compound, system, theory, remark, result
Co on the Si site at the (011) twin boundary in C54 TiSi₂, "one solute atom per 1.13 nm², with a the shortest axis and c the longest", PBEsol, not checked against measurements, "solute binding energy at the most stable site relative to a substitutional site in bulk TiSi₂, negative if bound -0.62 eV"
Al_Ti at the coherent C54-TiSi₂(001)/O-terminated SiO₂(0001) (α-quartz) interface, "substituting on the most compressed Ti site, one solute atom per 0.59 nm², matched at 1:1 surface cells, rotated by 0.1°, SiO2 strained by -2.9% and -3.4%, with a the shortest axis and c the longest", r²SCAN, "not checked against measurements; an idealized interface, with no sites tried inside the SiO2; the solute relaxes over 1 Å off that site", ΔE_seg from a substitutional site in bulk TiSi₂ (negative = attractive) -2.79 eV